Simulation summary

adsorbed OH on Rh(111) with preadsorbed F at 11.9 atoms/nm², 1.01 nm² surface supercell / rev-vdW-DF2 (remark: this method missed its lab check on clean surfaces) / formation energy w.r.t. H2O(g) + H2(g) 0.30 eV / ΔE_ads relative to the clean surface (positive = weaker adsorption) 0.32 eV
CHCC adsorbed on Al-terminated D023-ZrAl3(110) / RPBE//rev-vdW-DF2 (remark: the same calculation in rev-vdW-DF2 missed its lab check) / formation energy w.r.t. CH4(g) + H2(g) 5.06 eV
interstitial O in amorphous In-Ga oxide (In:Ga = 3:1), at a site where it rests at charge 0 as a peroxide ion, with O bonded to Ga at 2.04 Å, In at 2.14 Å, and O bonded to In at 2.16 Å, In at 2.32 Å, In at 2.40 Å, Fermi level at the conduction band minimum, against ½O2 / HISS (remark: a learned potential made the glass; not checked against measurements, and a related check on crystals missed; a single hole may be bound too weakly; one site in one model; includes a lasting rearrangement of the glass) / formation energy at charge -1 0.60 eV
SiH3SiH2 adsorbed on Co/Si-terminated CoSi(100) precovered with 0.6 iPr-dad per nm², 1.56 nm² cell, iPr-dad: 1,4-diisopropyl-1,4-diazabutadiene / r2SCAN+rVV10//rev-vdW-DF2 (remark: the same calculation in rev-vdW-DF2 missed its lab check on clean surfaces; the slab's lower magnetic state isn't used) / formation energy w.r.t. SiH4(g) + H2(g) -2.98 eV
V_P near the interface of Al2O3 with the In-terminated (001) face of InP, 2.0 Å into the InP from interface 1, the upper cation-terminated (001) face of InP against Al2O3, at a site bonded to 4 In, Fermi level at the VBM of InP, against black P / HSE (remark: one site in one model; not checked against measurements) / formation energy of the defect with charge q = +3 0.75 eV / formation energy of the defect with charge q = +2 1.33 eV
H interstitial defect in the vicinity of the monoclinic HfO2(001)/a-SiO2 interface, 0.2 Å into the amorphous SiO2 from interface 2, bonded to 1 O at charge +2, bonded to 1 Hf + 1 Si at charge -1, Fermi level at the VBM of monoclinic HfO2, against H2 molecules / HSE (remark: one site in one model; includes a wider rearrangement of the stack; its rebonding leaves an atom further out short of a bond; the H stays a proton, with its electrons on the stack's own atoms; not checked against measurements) / formation energy of the defect with charge q = 0 1.75 eV
Cp adsorbed on Ir(111) precovered with 3.9 N per nm², 1.03 nm² cell / rev-vdW-DF2 (remark: this method missed its lab check on clean surfaces) / formation energy w.r.t. CH4(g) + H2(g) 4.09 eV / ΔE_ads relative to the clean surface (positive = weaker adsorption) 0.42 eV
atomic H adsorbed on Ru(0001) precovered with 23.6 B per nm², 1.02 nm² cell / rev-vdW-DF2 (remark: this method missed its lab check on clean surfaces; the layer has a lower arrangement that the search missed; the search may have missed a lower arrangement of the layer) / energy of formation from H2(g) -0.61 eV / ΔE_ads relative to the clean surface (positive = weaker adsorption) 0.01 eV
interstitially incorporated O close to where an amorphous Al2O3 film meets bixbyite-phase In2O3(001), 2.7 Å into the amorphous Al2O3 from interface 2, bonded to 1 Al + 1 In + 1 O at charge +2, bonded to 3 Al at charge -2, Fermi level at the VBM of bixbyite In2O3, against O2 molecules / HSE (remark: one site in one model; the defect moves or rebonds away from this site; not converged with the cell's size; its depth differs with its charge; not checked against measurements) / formation energy of the defect with charge q = -2 6.34 eV
SiFCH3/MoSi2(110) (tetragonal phase, Mo/Si-terminated) / rev-vdW-DF2 (remark: this method missed its lab check) / formation energy ΔE_f with respect to gaseous CH4, SiH4, HF and H2 -1.68 eV
near-interface V_Ge at pseudomorphic Ge on the (001) face of Si, interface 1, 2.2 Å deep in Ge, site with Ge coordination number 4, μ_e at the VBM of Ge, Ge as the atomic reservoir / HISS (remark: one site in one model; not checked against measurements) / formation energy of the defect with charge q = 0 2.65 eV / formation energy of the defect with charge q = -1 2.83 eV / formation energy of the defect with charge q = -2 3.35 eV
near-interface Sn_Si in SiO2/4H-SiC (polar faces), 1.2 Å into the amorphous SiO2 from interface 2, the C face, (000-1), of 4H-SiC against SiO2, at a site bonded to 1 C + 3 O, Fermi level at the VBM of 4H-SiC, against grey Sn and Si / HSE (remark: one site in one model; includes a wider rearrangement of the stack; its depth differs with its charge; a hybrid's energy for a metal is a doubtful reference; not checked against measurements) / formation energy of the defect with charge q = -1 7.87 eV / formation energy of the defect with charge q = -2 10.70 eV